Simulation summary

[r2SCAN] BaRhBi in C2/m, no. 12: net magnetization = 0.00 μ_B/atom
[r2SCAN+rVV10] Sr2Mg17 in R-3m, no. 166: net magnetization = 0.00 μ_B/atom
[r2SCAN+U] CaCr2O4 in Fd-3m, no. 227: net magnetization = 0.86 μ_B/atom
[r2SCAN] Fe2VSe3 in Cmcm, no. 63: net magnetization = 0.00 μ_B/atom
[r2SCAN+rVV10] Ag2HgGeSeS3 in Pmn2_1, no. 31: net magnetization = 0.00 μ_B/atom
[r2SCAN+rVV10] Sb3Te2Se2 in C2/m, no. 12: net magnetization = 0.00 μ_B/atom
[r2SCAN] CoGa6Ge2 in P-62m, no. 189: net magnetization = 0.00 μ_B/atom
[HSE06] La2O2(O2) in C2/m, no. 12: net magnetization = 0.00 μ_B/atom
[r2SCAN] MnFe3P2 in Pm, no. 6 (remark: the magnetic order is undecided): net magnetization = 1.36 μ_B/atom
[PBEsol] Sc2S in P4/nmm, no. 129: net magnetization = 0.00 μ_B/atom
[r2SCAN] Hf3AuC2 in P6_3/mmc, no. 194: net magnetization = 0.00 μ_B/atom
[HSE06] chalcopyrite LiInTe2 in I-42d: net magnetization = 0.00 μ_B/atom